DFT results

Within r2SCAN ΔSCF, an O atom (bonded to 3 Ti at 1.99 to 2.36 Å and 1 Hf at 2.10 Å; 2.2 Å from the defect's centre; 1.2 Å outside the electrode's outer plane that the polarization points towards) at interstitial F (2.4 Å into the orthorhombic Hf0.5Zr0.5O2 from the electrode's outer plane that the polarization points towards) in a stack of TiN(111)/orthorhombic Hf0.5Zr0.5O2/TiN(111) stack with 5.6 additional O atoms per nm² (remark: atoms' shifts narrowly missed their lab check; one small model of the interface; the oxide has a head-to-head domain wall; the oxide's binding energies are probably too high) is found to have an O 1s BE (vs. EF, calibrated to one measured line) of 531.21 eV. The band of the Si-O stretch of OH bonded to Si (mixed with the motion of the slab's own bonds; bend of OH bonded to Hf and Si; 5 modes per cell) at the reacting site after the step O-H* + Hf(OMe)4 → O-Hf(OMe)3* + MeOH on hydroxylated α-cristobalite SiO2(101) (single silanols, 4.9 OH/nm²) (1.6 nm² cell) was studied in r2SCAN+rVV10 (remark: not checked against measurements; the product may have lower forms), where its absolute IR intensity A per cell (E-field perpendicular to the surface) equals 180 km/mol. Within r²SCAN, SiC (space group P63mc) (wurtzite structure, in shear on (0001) along [1-100], other stresses relaxed) is found to have a Si-C bond length (most elongated bond of this type) under a shear strain of 0% of 1.897 angstrom, a Si-C bond length (most elongated bond of this type) under a shear strain of 1.4% of 1.897 angstrom, a Si-C bond length (most elongated bond of this type) under a shear strain of 3.5% of 1.898 angstrom, a Si-C bond length (most elongated bond of this type) under a shear strain of 7% of 1.901 angstrom, a Si-C bond length (most elongated bond of this type) under a shear strain of 10.5% of 1.907 angstrom and a Si-C bond length (most elongated bond of this type) under a shear strain of 14% of 1.915 angstrom. Within LC-ωPBE, threefold-coordinated Si atom bonded to two Si and one O, close to the HfSiO4/Si(001) interface (0.7 Å into the Si from interface 1, the upper (001) face of Si against HfSiO4, total charge 0, reaction: among the atoms of Si• + HCl, a step that breaks O-Hf and O-H and forms Si-H and Si-Cl) (remark: one path at one site in one model; the start was held apart, and is no minimum; not checked against measurements) is found to have an energy difference between final and initial states, E_f − Ei of -0.82 eV. An O atom (bonded to 2 In and 2 Zn; 3.26 Å from the defect) at an O vacancy (charge 0; the missing O was bonded to 1 In and 3 Zn; nearest metals Zn at 1.5 Å, Zn at 2.0 Å, Zn at 2.4 Å, In at 2.5 Å and Zn at 3.1 Å) in amorphous In-Zn oxide (In:Zn = 1:5) was studied in r²SCAN (remark: such values missed their lab check; a learned potential made the glass), where its ¹⁷O quadrupole coupling C_Q (eQV_zz/h) equals -2.31 MHz and its electric field gradient asymmetry parameter equals 0.73. Within B2GP-PLYP-D3(BJ)//ωB97X-D3(BJ), the gas-phase ion-pair formation e⁻ + Ti(vinyl)(NMe2)3 → Ti(NMe2)3⁺ + C2H3⁻ + e⁻ (remark: not checked against measurements) is found to have a thermochemical threshold at 0 K of 8.09 eV. Al(C2H5)3_ad on the Al3Sc(111) facet terminated by both Al and Sc and already bearing Br adatoms at an areal density of 6.9 nm⁻² (1.16 nm² cell) was studied in optB88-vdW//rev-vdW-DF2 (remark: the same calculation in rev-vdW-DF2 missed its lab check on clean surfaces), where its adsorption energy (negative values indicate binding) equals -0.82 eV. Bi replacing Se in wurtzite CdSe (space group P63mc, #186) was studied in HSE06 (remark: spin-orbit coupling matters here, and is left out; not checked against measurements), where its E(3+/+) - E_VBM equals 0.41 eV, its E_CBM - E(3+/+) equals 1.17 eV, its E(+/0) - E_VBM equals 0.57 eV, its E_CBM - E(+/0) equals 1.02 eV, its E(0/-) - E_VBM equals 1.07 eV and its E_CBM - E(0/-) equals 0.51 eV. Within ωB97M-V/SMD//B3LYP-D4, the third transition state of the Si-O cleavage reaction in the aqueous etching of SiO2 by HF (modeled with the Si(OH)2F-OSiH3 cluster) (2 further explicit waters, etchant at 1 mol/L, associative path; at this point: Si-O breaks) is found to have a WBI(Si–O_leaving) of 0.22, a q_IAO(central Si) of 2.00 e and a charge of the departing O atom in the intrinsic atomic orbital basis of -0.86 e. Within HSE06 on r2SCAN geometries, an O vacancy holding one H (charge 0; as H on metal; the missing O was bonded to 2 Ga and 1 Zn; nearest metals Zn at 1.7 Å, Ga at 1.9 Å, Ga at 1.9 Å, Ga at 3.1 Å and Zn at 3.3 Å) in amorphous In-Ga-Zn-O (In:Ga:Zn = 1:2:1) (remark: not checked against measurements; a learned potential made the glass; it may ionize in a larger cell; this form is never the stable one in HSE06) is found to have an rms width of the whole ESR spectrum from In, Ga and H hyperfine coupling of 93.5 mT, a standard deviation of the full EPR spectrum due to In, Ga and H hyperfine splittings excluding the largest-contributing nucleus of 29.9 mT and a spin-density participation ratio normalised to a cell of about 170 atoms of 0.038. A free-standing 0.65 nm diameter [0001] nanowire of Ta2N (space group P-3m1) (12 atoms per repeat, as Ta8N4) was studied in r²SCAN, where its broken-bond fraction of the ideal bulk-truncated structure (bulk bonds ≤ 2.61 Å) equals 33 % and its fraction of undercoordinated atoms in the ideal bulk-cut structure equals 75 %. Si-Si bond oxidation by peracetic acid in water (Si cluster model Si(OH)3-SiH2F) (3 further explicit waters, etchant at 1 mol/L, multistep oxidation) was studied in LC-ωPBE-D3(BJ)/SMD//B3LYP-D4 (remark: this method missed its lab check; a lower path may exist), where its Gibbs free energy barrier at 25 °C (largest rise from the reactants or any preceding minimum) equals 71.9 kJ mol⁻¹ and its common logarithm of the transition-state theory (TST) rate per bond per second in 1 molar etchant at 25 °C equals 0.2. an O vacancy with 2 N in place of 2 O beside it near the interface of orthorhombic HfO2(100) on amorphous SiO2 (0.7 Å into the orthorhombic HfO2 from interface 1) was studied in HSE06 (remark: one site in one model; shallow levels aren't counted; involves a charge at which two N have bonded as N2 or its anion; the defect moves or rebonds away from this site; includes a wider rearrangement of the stack; its depth differs with its charge), where its favored charge state at EF = EV of orthorhombic HfO2 equals 6 e and its thermodynamically stable charge state at EF = E_CBM of orthorhombic HfO2 equals -2 e. Within LAK on r2SCAN geometries, an In atom (bonded to 5 O; 3.88 Å from the defect) at an O vacancy holding one H (charge -1; as H on metal; the missing O was bonded to 1 In, 1 Ga and 1 Zn; nearest metals Ga at 1.7 Å, In at 2.2 Å, Zn at 2.4 Å, Zn at 3.1 Å and Zn at 3.2 Å) in amorphous In-Ga-Zn-O (In:Ga:Zn = 1:1:2) (remark: such values missed their lab check, which had only other elements; a learned potential made the glass; it may ionize in a larger cell; metals trap two of the electrons, and in HSE06 such forms are almost never as stable as charge +1) is found to have a nuclear quadrupole interaction constant C_Q(¹¹⁵In) of 224 MHz. the reaction Ir(cod)Cp(g) + 67/2 N2O(g) → Ir(s) + 12 CO2(g) + CO(g) + 67/2 N2(g) + 17/2 H2O(g) (cod: 1,5-cyclooctadiene) was studied in ωB97M(2) with measured sublimation enthalpies (remark: the same calculation in ωB97M-V missed its lab check), where its ΔH_rxn(298 K) equals -101.16 eV. The O-vacancy pair (O_i–V_Al) in Al3Nb intermetallic (space group I4/mmm, #139) (vacancy on the 4d Al site, D022 structure) was studied in RPBE (remark: not checked against measurements), where its defect formation energy relative to the lowest-energy O site at the Al-rich limit where a native defect becomes spontaneous equals 3.49 eV, its defect formation energy relative to the lowest-energy O site at the Nb-rich limit where a native defect becomes spontaneous equals 0.69 eV and its defect formation energy relative to the lowest-energy O site, with chemical potentials halfway between their extremes equals 1.58 eV.